MACE-MPA-0 (machine-learned potential) run on Mn3Ti2Y (P4/mmm) finished: V/N = 16.0 Å³/atom
PBEsol run on MoTi5 (P-3m1) finished: V/N = 16.0 Å³/atom
HSE06+D3(BJ) run on ZrTe2 (R-3m), at 4.5 GPa finished: V/N = 26.3 Å³/atom
r2SCAN run on ordered Sn0.5Ge0.5P0.5As0.5 (R3m) finished: V/N = 25.0 Å³/atom
SCAN+rVV10 run on ordered Mg0.5Zn0.5Se (P-4m2), at 1 GPa finished: V/N = 23.7 Å³/atom
mBEEF run on TiSi4C5 (I-4m2) finished: V/N = 10.8 Å³/atom
HSE06 run on PbAgBi (P63mc) finished: V/N = 28.1 Å³/atom
PBEsol run on Pb2ZnBeP2As2 (P1) finished: V/N = 23.2 Å³/atom
vdW-DF3-opt2 run on rock-salt InSe, under biaxial strain of +0.75% in the (001) plane (remark: doubtful: the k-mesh, or the interpolation on it, may be too coarse) finished: V/N = 25.4 Å³/atom
PBEsol run on ordered Na0.5Li1.5BeS2 (Cm) finished: V/N = 15.4 Å³/atom
PBEsol run on AlFeO4 (P2_1/c) (remark: not the ground state) finished: V/N = 8.9 Å³/atom
rVV10 run on ordered TiMoS2.5Te1.5 (P3m1), +1.5% strain applied along the [1-100] axis finished: V/N = 22.1 Å³/atom
PBEsol run on Zn4Mo (Im-3m) finished: V/N = 20.2 Å³/atom
PET-OMat-S (machine-learned potential) run on ordered MnAl1.5In0.5 (Fmmm) finished: V/N = 17.3 Å³/atom
vdW-DF-cx run on Al2Se2Te (I4_1md) finished: V/N = 28.4 Å³/atom
PET-OMAD-S (machine-learned potential) run on CsCl-type AuLi (Pm-3m), 1/1 superlattice finished: V/N = 14.3 Å³/atom
rev-vdW-DF2 run on WSTe (R3m), under biaxial strain of -1% in the (0001) plane finished: V/N = 21.8 Å³/atom
r2SCAN+rVV10 run on ordered MgSn0.5Ge0.5P2 (I-4) finished: V/N = 23.3 Å³/atom
HSE06 run on Sc2Ge (P4/nmm) finished: V/N = 20.7 Å³/atom
SevenNet-l3i5 (machine-learned potential) run on NiZrSi (Imma) finished: V/N = 14.3 Å³/atom
r2SCAN run on FeVY2O2Se4 (C2/m) (remark: doubtful: the cell isn't fully relaxed) finished: V/N = 17.2 Å³/atom
r2SCAN run on AuSrO2 (C2/m) finished: V/N = 15.8 Å³/atom
r2SCAN run on Nb2GeC MAX phase finished: V/N = 14.4 Å³/atom
mBEEF run on CsWBr6 (R-3m), +3% biaxial strain in the (0001) plane finished: V/N = 38.6 Å³/atom